Relaxed structures from a DFT study of the etch step *Al + *OH + HBr(g) → *Al-Br + H2O(g) (HBr turning OH into H2O) on hydroxylated α-Al2O3(0001), with 5.1 terminal OH and 5.1 bridging OH per nm²

They can include metastable forms, forms that only their symmetry keeps from distorting, and reference structures, such as a clean host or a free molecule. Many lattices were held, and may come from another functional. Learned potentials proposed many of the starting structures, and made any amorphous part.

A slab (56 Al, 1 Br, 29 H and 98 O atoms), relaxed in r2SCAN+rVV10 with the first 56 atoms held:
184
Lattice="12.5758 0 0 -6.2879 10.891 0 0 0 27.5" pbc="T T F"
H 12.078 0.426 6
H 7.579 1.984 6.002
H 3.086 3.545 6.004
H -1.402 5.098 6.001
H 6.686 6.653 6.001
H 2.189 8.203 6
H -2.3 9.76 6
O 7.993 1.371 6.608
O 3.509 2.935 6.607
O -0.982 4.489 6.608
O 7.103 6.043 6.608
O 2.608 7.594 6.608
O -1.886 9.149 6.608
O 6.199 10.703 6.608
H 1.772 1.181 8.071
H 9.855 2.739 8.071
H 5.36 4.297 8.069
H 0.868 5.855 8.068
H -3.622 7.409 8.069
H 4.464 8.963 8.069
H -0.028 10.52 8.068
Al 7.934 1.521 8.303
Al 3.443 3.078 8.303
Al -1.048 4.633 8.303
Al 7.036 6.189 8.303
Al 2.545 7.744 8.303
Al -1.947 9.3 8.302
Al 6.138 10.855 8.303
O 1.209 1.086 8.858
O 9.293 2.642 8.858
O 4.803 4.198 8.859
O 0.311 5.755 8.858
O -4.18 7.31 8.858
O 3.904 8.866 8.857
O -0.588 10.422 8.857
O 10.981 0.625 9.012
O 3.784 1.529 9.037
O 6.489 2.181 9.012
O -0.707 3.085 9.038
O 1.997 3.737 9.011
O 7.378 4.64 9.038
O -2.493 5.293 9.012
O 2.887 6.196 9.038
O 5.591 6.848 9.012
O -1.605 7.752 9.038
O 1.1 8.405 9.012
O 6.479 9.307 9.038
O -3.392 9.96 9.012
O 1.988 10.864 9.038
Al 5.336 1.127 9.858
Al 0.844 2.683 9.858
Al 8.929 4.239 9.858
Al 4.438 5.794 9.858
Al -0.054 7.351 9.858
Al -4.545 8.906 9.858
Al 3.539 10.462 9.858
Al 2.732 0.52 10.205
Al 10.818 2.077 10.202
Al 6.321 3.632 10.197
Al 1.833 5.186 10.202
Al -2.656 6.744 10.2
Al 5.427 8.301 10.201
Al 0.931 9.856 10.198
O 4.299 0.079 11.093
O 6.742 0.553 11.112
O 9.609 0.965 11.138
O -0.186 1.635 11.106
O 2.248 2.103 11.127
O 5.113 2.524 11.134
O 7.897 3.195 11.089
O 10.338 3.659 11.125
O 0.625 4.073 11.139
O 3.405 4.75 11.1
O 5.843 5.221 11.125
O 8.71 5.633 11.142
O -1.083 6.3 11.094
O 1.357 6.772 11.128
O 4.219 7.191 11.143
O 6.997 7.859 11.104
O -3.14 8.322 11.124
O -0.274 8.736 11.131
O 2.51 9.417 11.095
O 4.953 9.885 11.134
O -4.769 10.295 11.14
Al 8.061 1.564 11.936
Al -0.909 4.669 11.949
Al 12.57 0.008 11.96
Al 3.575 3.111 11.959
Al 7.168 6.224 11.953
Al 2.676 7.786 11.952
Al -1.814 9.334 11.961
Al 3.606 10.377 12.448
Al 5.386 1.032 12.452
Al 0.925 2.569 12.475
Al 8.992 4.147 12.454
Al 4.504 5.7 12.456
Al 0.012 7.259 12.455
Al -4.474 8.808 12.454
O -0.699 10.273 13.247
O 8.354 0.079 13.256
O 11.218 0.49 13.291
O 3.856 1.648 13.261
O 6.72 2.048 13.269
O 9.162 2.523 13.306
O -0.622 3.183 13.284
O 2.232 3.609 13.289
O 4.673 4.079 13.319
O 7.441 4.739 13.256
O -2.246 5.148 13.278
O 0.191 5.625 13.313
O 2.972 6.309 13.278
O 5.83 6.719 13.296
O 8.272 7.174 13.335
O -1.519 7.851 13.272
O 1.347 8.272 13.286
O 3.775 8.751 13.325
O 6.564 9.401 13.298
O -3.178 9.8 13.292
O 1.104 0.944 13.351
Al 10.729 2.09 14.207
Al 6.236 3.622 14.217
Al 1.76 5.19 14.204
Al -2.712 6.716 14.207
Al 5.339 8.303 14.197
Al 0.837 9.87 14.169
Al 2.738 0.491 14.341
Al 8.095 1.48 14.521
Al 3.642 3.023 14.548
Al -0.842 4.587 14.549
Al 7.247 6.109 14.545
Al -6.241 10.82 14.545
Al 2.743 7.702 14.556
Al -1.742 9.297 14.564
O 9.654 1.093 15.342
O 6.959 0.413 15.375
O 2.485 2.003 15.432
O 5.185 2.607 15.376
O -1.991 3.543 15.426
O 0.706 4.186 15.389
O 6.079 5.086 15.406
O 8.786 5.652 15.353
O 1.601 6.639 15.407
O 4.31 7.302 15.384
O -2.859 8.145 15.397
O -0.17 8.848 15.355
O 5.179 9.755 15.422
O -2.145 10.814 15.434
O -0.341 1.514 15.55
O 7.735 3.081 15.54
O -1.199 6.173 15.545
O -4.747 10.415 15.466
O 3.278 4.634 15.551
O 6.915 7.717 15.62
O 2.401 9.287 15.607
Al -4.294 8.856 15.972
Al 5.407 0.975 16.055
Al 1.022 2.628 16.106
Al 4.632 5.742 16.103
Al 0.145 7.303 16.092
Al 3.723 10.445 16.064
Al 9.139 4.13 16.196
H 7.128 2.876 16.275
H 2.68 4.551 16.313
H 6.276 7.641 16.349
H 1.727 9.245 16.307
H 11.721 1.385 16.366
H -1.746 6.053 16.355
H 9.391 1.85 17.541
O 9.996 0.077 17.719
O 9.121 2.797 17.664
O 5.537 1.194 17.767
O 0.849 2.66 17.813
O 4.616 5.903 17.808
O 0.101 7.519 17.79
O -4.117 8.62 17.82
H -3.768 7.694 18.011
H 6.019 0.549 18.287
Br -3.026 5.631 18.275
H -3.509 9.237 18.254
H 1.479 2.226 18.388
H 4.984 5.228 18.38
H 0.387 6.84 18.401
H 9.489 3.11 18.501
H 3.929 10.449 18.492

A slab (56 Al, 1 Br, 29 H and 98 O atoms), relaxed in r2SCAN+rVV10 with the first 56 atoms held:
184
Lattice="12.5758 0 0 -6.2879 10.891 0 0 0 27.5" pbc="T T F"
H 12.078 0.426 6
H 7.579 1.984 6.002
H 3.086 3.545 6.004
H -1.402 5.098 6.001
H 6.686 6.653 6.001
H 2.189 8.203 6
H -2.3 9.76 6
O 7.993 1.371 6.608
O 3.509 2.935 6.607
O -0.982 4.489 6.608
O 7.103 6.043 6.608
O 2.608 7.594 6.608
O -1.886 9.149 6.608
O 6.199 10.703 6.608
H 1.772 1.181 8.071
H 9.855 2.739 8.071
H 5.36 4.297 8.069
H 0.868 5.855 8.068
H -3.622 7.409 8.069
H 4.464 8.963 8.069
H -0.028 10.52 8.068
Al 7.934 1.521 8.303
Al 3.443 3.078 8.303
Al -1.048 4.633 8.303
Al 7.036 6.189 8.303
Al 2.545 7.744 8.303
Al -1.947 9.3 8.302
Al 6.138 10.855 8.303
O 1.209 1.086 8.858
O 9.293 2.642 8.858
O 4.803 4.198 8.859
O 0.311 5.755 8.858
O -4.18 7.31 8.858
O 3.904 8.866 8.857
O -0.588 10.422 8.857
O 10.981 0.625 9.012
O 3.784 1.529 9.037
O 6.489 2.181 9.012
O -0.707 3.085 9.038
O 1.997 3.737 9.011
O 7.378 4.64 9.038
O -2.493 5.293 9.012
O 2.887 6.196 9.038
O 5.591 6.848 9.012
O -1.605 7.752 9.038
O 1.1 8.405 9.012
O 6.479 9.307 9.038
O -3.392 9.96 9.012
O 1.988 10.864 9.038
Al 5.336 1.127 9.858
Al 0.844 2.683 9.858
Al 8.929 4.239 9.858
Al 4.438 5.794 9.858
Al -0.054 7.351 9.858
Al -4.545 8.906 9.858
Al 3.539 10.462 9.858
Al 2.732 0.521 10.203
Al 10.818 2.077 10.204
Al 6.322 3.631 10.198
Al 1.833 5.186 10.202
Al -2.655 6.745 10.202
Al 5.426 8.302 10.199
Al 0.931 9.856 10.198
O 4.299 0.08 11.089
O 6.743 0.552 11.111
O 9.606 0.968 11.14
O -0.189 1.638 11.104
O 2.246 2.104 11.123
O 5.115 2.524 11.133
O 7.9 3.196 11.097
O 10.34 3.663 11.138
O 0.624 4.074 11.142
O 3.409 4.747 11.094
O 5.851 5.219 11.131
O 8.712 5.63 11.15
O -1.088 6.297 11.1
O 1.353 6.768 11.126
O 4.222 7.189 11.139
O 6.998 7.859 11.101
O -3.142 8.324 11.122
O -0.275 8.734 11.128
O 2.51 9.416 11.092
O 4.951 9.886 11.129
O -4.77 10.297 11.135
Al 8.058 1.559 11.943
Al 2.675 7.782 11.948
Al -0.007 0.01 11.956
Al 3.575 3.108 11.953
Al -0.905 4.67 11.965
Al 7.172 6.23 11.953
Al -1.813 9.338 11.958
Al 3.605 10.37 12.448
Al 5.388 1.027 12.454
Al 0.919 2.572 12.474
Al 8.997 4.143 12.454
Al 4.506 5.7 12.451
Al 0.009 7.264 12.458
Al -4.475 8.816 12.45
O -0.699 10.272 13.241
O 8.357 0.068 13.262
O 11.216 0.49 13.282
O 1.098 0.949 13.341
O 3.855 1.652 13.255
O 6.726 2.044 13.267
O 9.165 2.523 13.334
O -0.628 3.189 13.294
O 2.233 3.609 13.282
O 4.676 4.081 13.314
O 7.464 4.736 13.291
O -2.26 5.155 13.324
O 0.178 5.626 13.319
O 2.976 6.304 13.261
O 5.836 6.716 13.295
O 8.268 7.177 13.332
O -1.532 7.851 13.261
O 1.348 8.268 13.277
O 3.777 8.741 13.31
O 6.562 9.404 13.282
O -3.18 9.808 13.283
Al 10.738 2.066 14.217
Al 6.227 3.613 14.205
Al 1.762 5.186 14.192
Al -2.716 6.756 14.204
Al 5.337 8.312 14.19
Al 0.835 9.849 14.197
Al 2.729 0.498 14.334
Al 8.105 1.436 14.533
Al 3.64 3.023 14.544
Al 7.229 6.14 14.549
Al 2.753 7.696 14.546
Al 6.327 10.818 14.536
Al -0.836 4.599 14.577
Al -1.756 9.313 14.558
O -0.207 8.835 15.318
O 6.945 0.399 15.367
O 9.662 1.066 15.372
O 2.484 2.008 15.428
O 5.186 2.609 15.366
O -1.992 3.53 15.44
O 0.712 4.177 15.389
O 6.097 5.077 15.415
O 8.781 5.732 15.415
O 1.608 6.616 15.369
O 4.321 7.288 15.371
O -2.877 8.166 15.395
O 5.171 9.751 15.394
O -4.753 10.432 15.444
O -2.153 10.828 15.431
O -0.349 1.513 15.543
O 3.285 4.63 15.541
O 7.731 3.019 15.562
O -1.162 6.19 15.635
O 6.913 7.737 15.615
O 2.386 9.249 15.609
Al 9.075 4.136 15.974
Al -4.299 8.886 15.995
Al 5.408 0.976 16.05
Al 1.02 2.617 16.109
Al 4.638 5.734 16.102
Al 0.207 7.347 16.1
Al 3.716 10.407 16.106
H 7.112 2.863 16.302
H 2.68 4.555 16.297
H 6.261 7.684 16.334
H 11.716 1.368 16.359
H -1.744 6.154 16.428
H 1.856 9.052 16.416
O 5.586 1.251 17.75
O 0.641 7.883 17.676
O 0.811 2.623 17.808
O 8.966 4.017 17.802
O 4.582 5.893 17.805
O -4.215 8.863 17.828
O 3.764 10.686 17.796
H 9.367 3.247 18.233
H -3.631 8.098 18.206
H 6.033 0.584 18.275
H 9.301 4.877 18.278
H 1.052 7.311 18.326
H -3.951 9.685 18.262
H 1.464 2.306 18.429
H 4.933 5.224 18.393
H 4.034 10.027 18.436
Br -2.425 6.585 18.74

A slab (56 Al, 1 Br, 29 H and 98 O atoms), relaxed in r2SCAN+rVV10 with the first 56 atoms held:
184
Lattice="12.5758 0 0 -6.2879 10.891 0 0 0 27.5" pbc="T T F"
H 12.078 0.426 6
H 7.579 1.984 6.002
H 3.086 3.545 6.004
H -1.402 5.098 6.001
H 6.686 6.653 6.001
H 2.189 8.203 6
H -2.3 9.76 6
O 7.993 1.371 6.608
O 3.509 2.935 6.607
O -0.982 4.489 6.608
O 7.103 6.043 6.608
O 2.608 7.594 6.608
O -1.886 9.149 6.608
O 6.199 10.703 6.608
H 1.772 1.181 8.071
H 9.855 2.739 8.071
H 5.36 4.297 8.069
H 0.868 5.855 8.068
H -3.622 7.409 8.069
H 4.464 8.963 8.069
H -0.028 10.52 8.068
Al 7.934 1.521 8.303
Al 3.443 3.078 8.303
Al -1.048 4.633 8.303
Al 7.036 6.189 8.303
Al 2.545 7.744 8.303
Al -1.947 9.3 8.302
Al 6.138 10.855 8.303
O 1.209 1.086 8.858
O 9.293 2.642 8.858
O 4.803 4.198 8.859
O 0.311 5.755 8.858
O -4.18 7.31 8.858
O 3.904 8.866 8.857
O -0.588 10.422 8.857
O 10.981 0.625 9.012
O 3.784 1.529 9.037
O 6.489 2.181 9.012
O -0.707 3.085 9.038
O 1.997 3.737 9.011
O 7.378 4.64 9.038
O -2.493 5.293 9.012
O 2.887 6.196 9.038
O 5.591 6.848 9.012
O -1.605 7.752 9.038
O 1.1 8.405 9.012
O 6.479 9.307 9.038
O -3.392 9.96 9.012
O 1.988 10.864 9.038
Al 5.336 1.127 9.858
Al 0.844 2.683 9.858
Al 8.929 4.239 9.858
Al 4.438 5.794 9.858
Al -0.054 7.351 9.858
Al -4.545 8.906 9.858
Al 3.539 10.462 9.858
Al 2.732 0.52 10.204
Al 10.819 2.074 10.203
Al 6.322 3.632 10.199
Al 1.833 5.186 10.202
Al -2.657 6.747 10.199
Al 5.426 8.302 10.199
Al 0.932 9.856 10.199
O 4.303 0.082 11.093
O 6.744 0.553 11.117
O 9.607 0.969 11.14
O -0.186 1.635 11.106
O 2.249 2.103 11.126
O 5.116 2.524 11.138
O 7.899 3.194 11.1
O 10.338 3.658 11.131
O 0.624 4.073 11.141
O 3.406 4.748 11.098
O 5.848 5.218 11.127
O 8.71 5.627 11.141
O -1.087 6.3 11.099
O 1.354 6.77 11.126
O 4.217 7.187 11.14
O 6.997 7.861 11.092
O -3.137 8.327 11.121
O -0.274 8.738 11.131
O 2.508 9.416 11.096
O 4.946 9.886 11.124
O -4.767 10.299 11.137
Al 8.062 1.557 11.945
Al 7.17 6.237 11.942
Al 12.565 0.001 11.962
Al 3.573 3.111 11.956
Al -0.909 4.668 11.951
Al 2.677 7.785 11.953
Al -1.812 9.34 11.96
Al 8.993 4.144 12.448
Al 5.391 1.031 12.457
Al 0.921 2.565 12.474
Al 4.5 5.706 12.452
Al 0.013 7.258 12.453
Al -4.475 8.823 12.458
Al 3.612 10.365 12.452
O 8.361 0.079 13.258
O 11.217 0.488 13.283
O 1.102 0.944 13.348
O 3.86 1.645 13.268
O 6.729 2.052 13.281
O 9.17 2.53 13.343
O -0.628 3.18 13.29
O 2.229 3.602 13.289
O 4.671 4.083 13.313
O 7.459 4.739 13.285
O -2.259 5.148 13.297
O 0.186 5.623 13.319
O 2.966 6.301 13.275
O 5.828 6.715 13.285
O 8.272 7.178 13.295
O -1.519 7.86 13.267
O 1.341 8.265 13.281
O 3.78 8.736 13.318
O 6.55 9.409 13.26
O -3.16 9.812 13.282
O -0.694 10.278 13.264
Al 10.749 2.052 14.217
Al 6.225 3.638 14.194
Al 1.763 5.184 14.219
Al -2.726 6.769 14.182
Al 5.358 8.308 14.224
Al 0.849 9.852 14.183
Al 2.709 0.476 14.332
Al 8.122 1.452 14.537
Al 3.635 3.016 14.544
Al -0.842 4.582 14.546
Al 7.224 6.173 14.528
Al 2.75 7.695 14.55
Al -6.224 10.79 14.55
Al -1.755 9.301 14.567
O 6.972 0.404 15.374
O 9.673 1.074 15.382
O 2.485 1.991 15.435
O 5.198 2.632 15.372
O 0.696 4.183 15.392
O 6.104 5.098 15.419
O 8.779 5.752 15.363
O 1.596 6.644 15.413
O 4.304 7.288 15.384
O -2.879 8.17 15.403
O -0.187 8.846 15.368
O 5.166 9.762 15.4
O -4.733 10.351 15.42
O -0.332 1.508 15.541
O -1.989 3.53 15.452
O 3.271 4.627 15.522
O -1.216 6.178 15.527
O 6.893 7.783 15.516
O 2.378 9.29 15.548
O -2.128 10.848 15.457
O 7.757 3.032 15.606
Al 9.085 4.176 15.946
Al 5.456 1.011 16.033
Al 1.025 2.626 16.112
Al 4.63 5.732 16.106
Al 0.136 7.298 16.091
Al 3.722 10.411 16.106
Al -4.248 8.86 16.228
H 7.105 2.918 16.322
H 2.74 4.526 16.331
H -1.798 6.139 16.302
H 6.362 7.609 16.312
H 1.766 9.225 16.301
H 11.719 1.383 16.35
H -2.779 10.493 16.88
O -3.346 9.944 17.519
O 5.554 1.177 17.749
O 8.989 4.536 17.748
O 0.851 2.696 17.814
O 4.423 5.771 17.799
O -0.038 7.387 17.794
O 3.656 10.572 17.808
H 8.653 5.468 17.996
H -2.759 9.493 18.141
H 6.122 0.589 18.251
Br 7.926 7.399 18.33
H 1.336 2.107 18.393
H 4.865 5.186 18.413
H 0.459 6.822 18.387
H 4.021 9.916 18.403
H 9.435 4.109 18.488

A slab (56 Al, 1 Br, 27 H and 97 O atoms), relaxed in r2SCAN+rVV10 with the first 56 atoms held:
181
Lattice="12.5758 0 0 -6.2879 10.891 0 0 0 27.5" pbc="T T F"
H 12.078 0.426 6
H 7.579 1.984 6.002
H 3.086 3.545 6.004
H -1.402 5.098 6.001
H 6.686 6.653 6.001
H 2.189 8.203 6
H -2.3 9.76 6
O 7.993 1.371 6.608
O 3.509 2.935 6.607
O -0.982 4.489 6.608
O 7.103 6.043 6.608
O 2.608 7.594 6.608
O -1.886 9.149 6.608
O 6.199 10.703 6.608
H 1.772 1.181 8.071
H 9.855 2.739 8.071
H 5.36 4.297 8.069
H 0.868 5.855 8.068
H -3.622 7.409 8.069
H 4.464 8.963 8.069
H -0.028 10.52 8.068
Al 7.934 1.521 8.303
Al 3.443 3.078 8.303
Al -1.048 4.633 8.303
Al 7.036 6.189 8.303
Al 2.545 7.744 8.303
Al -1.947 9.3 8.302
Al 6.138 10.855 8.303
O 1.209 1.086 8.858
O 9.293 2.642 8.858
O 4.803 4.198 8.859
O 0.311 5.755 8.858
O -4.18 7.31 8.858
O 3.904 8.866 8.857
O -0.588 10.422 8.857
O 10.981 0.625 9.012
O 3.784 1.529 9.037
O 6.489 2.181 9.012
O -0.707 3.085 9.038
O 1.997 3.737 9.011
O 7.378 4.64 9.038
O -2.493 5.293 9.012
O 2.887 6.196 9.038
O 5.591 6.848 9.012
O -1.605 7.752 9.038
O 1.1 8.405 9.012
O 6.479 9.307 9.038
O -3.392 9.96 9.012
O 1.988 10.864 9.038
Al 5.336 1.127 9.858
Al 0.844 2.683 9.858
Al 8.929 4.239 9.858
Al 4.438 5.794 9.858
Al -0.054 7.351 9.858
Al -4.545 8.906 9.858
Al 3.539 10.462 9.858
Al 2.732 0.52 10.201
Al 10.817 2.076 10.201
Al 6.325 3.632 10.201
Al 1.833 5.188 10.2
Al -2.658 6.744 10.2
Al 5.426 8.3 10.201
Al 0.935 9.856 10.2
O 4.306 0.08 11.095
O 6.745 0.549 11.126
O 9.608 0.964 11.141
O -0.186 1.636 11.097
O 2.253 2.104 11.126
O 5.117 2.519 11.14
O 7.899 3.191 11.097
O 10.337 3.659 11.126
O 0.624 4.074 11.139
O 3.407 4.747 11.096
O 5.846 5.216 11.126
O 8.709 5.631 11.138
O -1.085 6.303 11.095
O 1.355 6.771 11.124
O 4.218 7.187 11.139
O 6.999 7.86 11.095
O -3.138 8.328 11.124
O -0.274 8.743 11.137
O 2.509 9.416 11.095
O 4.948 9.884 11.126
O -4.765 10.299 11.139
Al 7.17 6.229 11.949
Al 12.56 0.005 11.955
Al 8.069 1.559 11.954
Al 3.577 3.115 11.953
Al -0.914 4.672 11.951
Al 2.678 7.784 11.952
Al -1.812 9.339 11.951
Al 5.405 1.03 12.457
Al 0.913 2.587 12.458
Al 8.997 4.142 12.455
Al 4.504 5.699 12.456
Al 0.016 7.254 12.455
Al -4.478 8.812 12.456
Al 3.608 10.366 12.457
O 8.357 0.073 13.272
O 11.22 0.488 13.287
O 1.083 0.955 13.316
O 3.867 1.628 13.27
O 6.731 2.045 13.287
O 9.169 2.513 13.321
O -0.628 3.182 13.272
O 2.238 3.6 13.284
O 4.676 4.068 13.314
O 7.457 4.738 13.269
O -2.254 5.154 13.282
O 0.186 5.622 13.312
O 2.966 6.294 13.271
O 5.83 6.712 13.283
O 8.269 7.178 13.311
O -1.524 7.851 13.266
O 1.339 8.266 13.28
O 3.78 8.734 13.313
O 6.559 9.407 13.272
O -3.152 9.823 13.281
O -0.71 10.29 13.314
Al 2.658 0.513 14.215
Al 10.743 2.068 14.215
Al 6.246 3.628 14.207
Al 1.759 5.182 14.217
Al -2.731 6.74 14.208
Al 5.35 8.296 14.217
Al 0.862 9.847 14.217
Al 3.647 3.021 14.548
Al -0.844 4.579 14.544
Al 7.232 6.137 14.54
Al 2.746 7.688 14.545
Al -1.744 9.244 14.544
Al 8.139 1.462 14.551
Al -6.235 10.803 14.552
O 6.982 0.413 15.402
O 9.691 1.058 15.378
O 2.494 1.966 15.395
O 5.201 2.614 15.373
O -2.002 3.527 15.402
O 0.703 4.17 15.369
O 6.087 5.077 15.396
O 8.785 5.726 15.362
O 1.592 6.637 15.4
O 4.296 7.281 15.372
O -2.899 8.189 15.392
O -0.196 8.837 15.372
O 5.187 9.749 15.402
O -4.686 10.392 15.373
O -1.216 6.172 15.545
O 2.373 9.284 15.537
O -2.116 10.836 15.546
O -0.311 1.511 15.566
O 7.775 3.056 15.576
O 3.281 4.613 15.561
O 6.872 7.726 15.556
Al 5.531 1.061 16.109
Al 1.055 2.629 16.115
Al 9.126 4.184 16.089
Al 4.641 5.736 16.112
Al 0.144 7.29 16.111
Al -4.342 8.846 16.11
Al 3.735 10.395 16.112
H 7.193 2.953 16.349
H 1.838 9.182 16.343
H -2.661 10.732 16.346
H 11.696 1.42 16.351
H 2.732 4.501 16.358
H -1.755 6.071 16.35
H 6.321 7.618 16.352
O 5.425 1.187 17.802
O 1.049 2.817 17.804
O 4.6 5.89 17.805
O 0.037 7.421 17.802
O -4.395 8.986 17.805
O 3.602 10.471 17.803
Br 9.14 4.384 18.346
H 5.837 0.583 18.42
H 1.465 2.215 18.421
H 5.013 5.279 18.416
H 0.401 6.792 18.425
H -3.97 8.378 18.409
H 4.024 9.871 18.417

A slab (56 Al, 1 Br, 27 H and 97 O atoms), relaxed in r2SCAN+rVV10 with the first 56 atoms held:
181
Lattice="12.5758 0 0 -6.2879 10.891 0 0 0 27.5" pbc="T T F"
H 12.078 0.426 6.001
H 7.579 1.984 6.002
H 3.086 3.545 6.004
H -1.402 5.098 6.001
H 6.686 6.653 6.001
H 2.189 8.203 6
H -2.3 9.76 6
O 7.993 1.37 6.608
O 3.509 2.935 6.608
O -0.982 4.489 6.608
O 7.103 6.042 6.608
O 2.608 7.594 6.608
O -1.886 9.149 6.608
O 6.199 10.703 6.608
H 1.772 1.181 8.071
H 9.855 2.739 8.071
H 5.36 4.297 8.069
H 0.868 5.855 8.068
H -3.622 7.409 8.068
H 4.464 8.963 8.068
H -0.028 10.52 8.068
Al 7.934 1.521 8.303
Al 3.443 3.078 8.302
Al -1.048 4.634 8.303
Al 7.036 6.189 8.303
Al 2.545 7.744 8.302
Al -1.947 9.3 8.302
Al 6.138 10.856 8.303
O 1.209 1.086 8.858
O 9.294 2.642 8.858
O 4.803 4.198 8.859
O 0.311 5.755 8.858
O -4.18 7.31 8.858
O 3.904 8.866 8.857
O -0.588 10.422 8.856
O 10.981 0.625 9.012
O 3.784 1.529 9.038
O 6.489 2.181 9.012
O -0.707 3.085 9.038
O 1.997 3.737 9.012
O 7.378 4.64 9.038
O -2.493 5.293 9.012
O 2.887 6.196 9.038
O 5.591 6.848 9.012
O -1.605 7.752 9.038
O 1.1 8.405 9.012
O 6.479 9.307 9.038
O -3.392 9.96 9.012
O 1.988 10.864 9.038
Al 5.336 1.127 9.858
Al 0.844 2.683 9.858
Al 8.929 4.239 9.858
Al 4.438 5.794 9.858
Al -0.054 7.351 9.858
Al -4.545 8.906 9.858
Al 3.54 10.462 9.858
Al 2.732 0.52 10.202
Al 10.816 2.076 10.201
Al 6.325 3.632 10.2
Al 1.833 5.188 10.2
Al -2.658 6.744 10.2
Al 5.426 8.3 10.201
Al 0.935 9.856 10.201
O 4.306 0.08 11.096
O 6.744 0.548 11.126
O 9.608 0.964 11.14
O -0.187 1.636 11.097
O 2.252 2.104 11.126
O 5.117 2.519 11.139
O 7.899 3.191 11.097
O 10.337 3.66 11.126
O 0.624 4.075 11.14
O 3.407 4.748 11.095
O 5.846 5.216 11.126
O 8.709 5.631 11.139
O -1.085 6.303 11.096
O 1.354 6.771 11.125
O 4.218 7.187 11.139
O 6.999 7.86 11.095
O -3.137 8.328 11.126
O -0.274 8.743 11.138
O 2.509 9.415 11.096
O 4.948 9.884 11.126
O -4.765 10.298 11.14
Al 7.17 6.229 11.95
Al 12.56 0.004 11.955
Al 8.069 1.559 11.953
Al 3.577 3.116 11.952
Al -0.914 4.672 11.953
Al 2.679 7.784 11.952
Al -1.812 9.339 11.953
Al 5.405 1.03 12.458
Al 0.913 2.587 12.458
Al 8.997 4.142 12.455
Al 4.505 5.699 12.456
Al 0.016 7.254 12.456
Al -4.477 8.812 12.457
Al 3.608 10.366 12.457
O 8.357 0.071 13.27
O 11.221 0.488 13.286
O 1.083 0.955 13.316
O 3.865 1.627 13.269
O 6.731 2.044 13.284
O 9.169 2.513 13.32
O -0.628 3.182 13.274
O 2.238 3.6 13.284
O 4.676 4.068 13.312
O 7.458 4.737 13.271
O -2.255 5.155 13.283
O 0.186 5.622 13.313
O 2.966 6.294 13.27
O 5.831 6.712 13.283
O 8.27 7.178 13.312
O -1.524 7.851 13.269
O 1.34 8.266 13.282
O 3.78 8.734 13.313
O 6.56 9.407 13.272
O -3.151 9.823 13.284
O -0.711 10.289 13.316
Al 2.657 0.514 14.215
Al 10.743 2.068 14.216
Al 6.246 3.627 14.208
Al 1.759 5.182 14.217
Al -2.731 6.74 14.21
Al 5.352 8.296 14.217
Al 0.862 9.846 14.217
Al 8.139 1.46 14.548
Al 3.646 3.021 14.547
Al -0.844 4.579 14.547
Al 7.233 6.136 14.541
Al 2.748 7.688 14.546
Al -1.743 9.245 14.549
Al -6.235 10.803 14.552
O 6.983 0.411 15.399
O 9.69 1.057 15.376
O 2.493 1.966 15.394
O 5.198 2.614 15.368
O -2.003 3.528 15.406
O 0.703 4.169 15.371
O 6.086 5.077 15.396
O 8.786 5.726 15.367
O 1.595 6.636 15.4
O 4.298 7.281 15.372
O -2.899 8.189 15.396
O -0.194 8.835 15.374
O 5.188 9.749 15.402
O -4.685 10.393 15.374
O -1.214 6.172 15.546
O 2.377 9.283 15.543
O -0.312 1.51 15.565
O 7.771 3.053 15.569
O 3.28 4.613 15.558
O 6.872 7.726 15.554
O -2.11 10.837 15.558
Al 5.538 1.067 16.111
Al 1.054 2.627 16.116
Al 9.12 4.179 16.089
Al 4.641 5.734 16.112
Al 0.147 7.288 16.112
Al -4.344 8.846 16.111
Al 3.738 10.398 16.114
H 6.321 7.619 16.35
H 1.836 9.179 16.346
H 11.698 1.415 16.352
H 7.201 2.941 16.352
H 2.73 4.502 16.355
H -1.752 6.071 16.351
H -2.664 10.733 16.352
O 5.476 1.228 17.803
O 1.044 2.805 17.806
O 4.592 5.886 17.806
O 0.048 7.41 17.804
O -4.411 8.982 17.805
O 3.629 10.494 17.806
Br 9.074 4.335 18.349
H 5.924 0.65 18.42
H 1.451 2.196 18.421
H 4.999 5.271 18.416
H 0.435 6.786 18.418
H -3.99 8.376 18.414
H 4.063 9.901 18.419
